First-principles data

Formula, Symmetry, Case, Theory, Result
cobalt digermanide, Cmce, applied [001]–[100] shear of +5.4%, HISS, "near-Fermi-level density of states (DOS, window half-width ≈ 0.4 eV) 0.234 states/eV per atom; total energy per atom referenced to zero strain 9.550 meV atom⁻¹; shear stress 4.126 GPa"
intermetallic Y2Rh4Al3Ga, Amm2, -, r²SCAN, "near-Fermi-level density of states (DOS, window half-width ≈ 0.4 eV) 0.459 states/eV per atom; highest zone-center phonon frequency of the computed cell 371.1 1/cm; mixing energy relative to YRh2Ga2 and YRh2Al2 in the I4/mmm structure -5.358 meV atom⁻¹"
W2Nb2VTaC6, Amm2, -, rev-vdW-DF2, "near-Fermi-level density of states (DOS, window half-width ≈ 0.4 eV) 0.477 states/eV per atom"
Sn3C2Ge, Cm, -, HSE, "near-Fermi-level density of states (DOS, window half-width ≈ 0.4 eV) 0.034 states/eV per atom"
intermetallic Nb6RhAu, Pm-3, -, HSE, "near-Fermi-level density of states (DOS, window half-width ≈ 0.4 eV) 0.719 states/eV per atom"
intermetallic MgHf2In, C2/m, -, r²SCAN, "near-Fermi-level density of states (DOS, window half-width ≈ 0.4 eV) 0.767 states/eV per atom; highest zone-center phonon frequency of the computed cell 271.8 1/cm"
intermetallic Mg2HfTiAg8, Immm, -, HSE03, "near-Fermi-level density of states (DOS, window half-width ≈ 0.4 eV) 0.365 states/eV per atom; mixing energy relative to MgTiAg4 and MgHfAg4 in the Cmmm structure 0.750 meV atom⁻¹"
intermetallic Sc6Co3In2Ga, Cmmm, -, DFT-LDA, "near-Fermi-level density of states (DOS, window half-width ≈ 0.4 eV) 0.608 states/eV per atom; spin polarisation in the vicinity of the Fermi level 0.49 %; maximum spin magnetic moment on a single atom 0.748 Bohr magnetons"
Pd3Nb3Ti3ZrHf2, Cmm2, -, optB86b-vdW, "near-Fermi-level density of states (DOS, window half-width ≈ 0.4 eV) 0.990 states/eV per atom"
Zn2CaSiGe, Cmcm, -, r2SCAN-L, "near-Fermi-level density of states (DOS, window half-width ≈ 0.4 eV) 0.226 states/eV per atom"
intermetallic Rh2CuSn, I4/mmm, -, r²SCAN, "near-Fermi-level density of states (DOS, window half-width ≈ 0.4 eV) 0.441 states/eV per atom; highest zone-center phonon frequency of the computed cell 229.0 1/cm"
intermetallic HfPtNiZn, Imm2, -, r2SCAN+rVV10, "near-Fermi-level density of states (DOS, window half-width ≈ 0.4 eV) 0.554 states/eV per atom"
Zr2TeS, Pmc2_1, -, r2SCAN+SOC, "near-Fermi-level density of states (DOS, window half-width ≈ 0.4 eV) 0.406 states/eV per atom"
CuAl2-type NiTa2, -, -, HSE, "near-Fermi-level density of states (DOS, window half-width ≈ 0.4 eV) 0.672 states/eV per atom; highest zone-center phonon frequency of the computed cell 351.8 1/cm"
YRhNi2, C2/m, -, optB86b-vdW, "near-Fermi-level density of states (DOS, window half-width ≈ 0.4 eV) 1.136 states/eV per atom; spin polarisation in the vicinity of the Fermi level -20.87 %; maximum spin magnetic moment on a single atom 0.331 Bohr magnetons"
GaAl3As4, P2/m, -, DFT-LDA, "near-Fermi-level density of states (DOS, window half-width ≈ 0.4 eV) 0.322 states/eV per atom"